First-principles data

According to DFT-r2SCAN, BaAu₆Sn₈ [R3̄, #148] has a magnitude of e²qQ/h at the Au site of 173 MHz and a highest ν_NQR(Au) of 87.4 MHz.
According to DFT-r2SCAN, Ca₂Rh₃AuSn₄ [P4̄m2, #115] has a magnitude of e²qQ/h at the Au site of 154 MHz and a highest ν_NQR(Au) of 77.2 MHz.
At the DFT-r2SCAN level, MgIrB₄ [Pbam, #55] shows a magnitude of e²qQ/h at the Ir site of 167 MHz and a highest ν_NQR(Ir) of 85.1 MHz.
According to DFT-r2SCAN, La2IrAgC [P4/mmm] has a magnitude of e²qQ/h at the Ir site of 1362 MHz and a highest ν_NQR(Ir) of 681 MHz.
According to DFT-r2SCAN, La₂Ir₃AuGa₄ [P4̄m2, #115] has a magnitude of e²qQ/h at the Au site of 167 MHz and a highest ν_NQR(Au) of 83.3 MHz.
According to DFT-r2SCAN, LaAuPb [P6₃/mmc, #194] has a magnitude of e²qQ/h at the Au site of 346 MHz and a highest ν_NQR(Au) of 173 MHz.
According to DFT-r2SCAN, EuAuAl [Pnma, #62] has a magnitude of e²qQ/h at the Au site of 304 MHz and a highest ν_NQR(Au) of 154 MHz.
At the DFT-r2SCAN level, Cs₃KAu₂O [Immm, #71] shows a magnitude of e²qQ/h at the Au site of 28.1 MHz and a highest ν_NQR(Au) of 15.0 MHz.
At the DFT-r2SCAN level, Ba₂Au₆Ga [P3̄m1, #164] shows a magnitude of e²qQ/h at the Au site of 158 MHz and a highest ν_NQR(Au) of 89.1 MHz.
At the DFT-r2SCAN level, Fe3NiIr2 [Cmmm] shows a magnitude of e²qQ/h at the Ir site of 150 MHz and a highest ν_NQR(Ir) of 75.3 MHz.
According to DFT-r2SCAN, KIrBeH₆ [P312, #149] has a magnitude of e²qQ/h at the Ir site of 290 MHz and a highest ν_NQR(Ir) of 145 MHz.
According to DFT-r2SCAN, Sr₂IrCuC [P4/mmm, #123] has a magnitude of e²qQ/h at the Ir site of 1816 MHz and a highest ν_NQR(Ir) of 908 MHz.
According to DFT-r2SCAN, La₃IrIn₃Si₂ [P6̄2m, #189] has a magnitude of e²qQ/h at the Ir site of 163 MHz and a highest ν_NQR(Ir) of 81.5 MHz.
At the DFT-r2SCAN level, EuIrSn₂ [Cmcm, #63] shows a magnitude of e²qQ/h at the Ir site of 193 MHz and a highest ν_NQR(Ir) of 108 MHz.
At the DFT-r2SCAN level, Sr2IrPtN [P4/mmm] shows a magnitude of e²qQ/h at the Ir site of 1245 MHz and a highest ν_NQR(Ir) of 623 MHz.
According to DFT-r2SCAN, Sc₂Ni₃IrSi₄ [P4̄m2, #115] has a magnitude of e²qQ/h at the Ir site of 106 MHz and a highest ν_NQR(Ir) of 52.9 MHz.
At the DFT-r2SCAN level, ThAu2Si2 [I4/mmm] shows a magnitude of e²qQ/h at the Au site of 192 MHz, a highest ν_NQR(Au) of 96.0 MHz and an electric field gradient Vzz at Si of 1.55 ×10²¹ V/m².
According to r2SCAN+rVV10, RbHg₂F₈ [C2/m, #12] has a magnitude of e²qQ/h at the Hg site of 117 MHz and a highest ν_NQR(Hg) of 62.0 MHz.
According to DFT-r2SCAN, LaOsGeSi [P2₁/m, #11] has a magnitude of e²qQ/h at the Os site of 218 MHz and a highest ν_NQR(Os) of 116 MHz.
According to DFT-r2SCAN, MgAu2Zn5 [Immm] has a magnitude of e²qQ/h at the Au site of 133 MHz and a highest ν_NQR(Au) of 67.9 MHz.
According to DFT-r2SCAN, La₆OsO₁₂ [R3̄, #148] has a magnitude of e²qQ/h at the Os site of 340 MHz and a highest ν_NQR(Os) of 188 MHz.
According to DFT-r2SCAN, BaLaMg₂ [P4/mmm, #123] has a magnitude of e²qQ/h at the La site of 34.7 MHz, a highest ν_NQR(La) of 7.43 MHz, an electric field gradient Vzz at Mg of -0.16 ×10²¹ V/m², an EFG asymmetry (Mg) of 0.00, a magnitude of e²qQ/h at the Mg site of 0.761 MHz and a highest ν_NQR(Mg) of 0.228 MHz.
According to r2SCAN+rVV10, Rb₄IrSbCl₁₂ [P4/mmm, #123] has a magnitude of e²qQ/h at the Ir site of 124 MHz and a highest ν_NQR(Ir) of 62.0 MHz.
At the DFT-r2SCAN level, BaAu₄Ge₂ [C2/m, #12] shows a magnitude of e²qQ/h at the Au site of 298 MHz and a highest ν_NQR(Au) of 154 MHz.
According to r2SCAN+rVV10, CaAu₂F₁₂ [C2, #5] has a magnitude of e²qQ/h at the Au site of 46.9 MHz and a highest ν_NQR(Au) of 23.5 MHz.
At the DFT-r2SCAN level, CaIrZn₁₁ [C2/m, #12] shows a magnitude of e²qQ/h at the Ir site of 34.1 MHz and a highest ν_NQR(Ir) of 17.7 MHz.
According to DFT-r2SCAN, Li₄GaIrO₆ [C2, #5] has a magnitude of e²qQ/h at the Ir site of 372 MHz and a highest ν_NQR(Ir) of 186 MHz.
At the DFT-r2SCAN level, orthorhombic VIr shows a magnitude of e²qQ/h at the Ir site of 111 MHz and a highest ν_NQR(Ir) of 58.8 MHz.
At the r2SCAN+rVV10 level, Tl₂CuAuSe₄ [I4̄, #82] shows a magnitude of e²qQ/h at the Au site of 31.5 MHz and a highest ν_NQR(Au) of 15.7 MHz.
At the DFT-r2SCAN level, LaAuIn [Pnma, #62] shows a magnitude of e²qQ/h at the Au site of 195 MHz and a highest ν_NQR(Au) of 99.2 MHz.
According to DFT-r2SCAN, Ba₈Ir₂Au [C2/m, #12] has a magnitude of e²qQ/h at the Au site of 104 MHz and a highest ν_NQR(Au) of 52.7 MHz.
According to r2SCAN+rVV10, BiIrF₈ [P2₁/m, #11] has a magnitude of e²qQ/h at the Ir site of 664 MHz and a highest ν_NQR(Ir) of 332 MHz.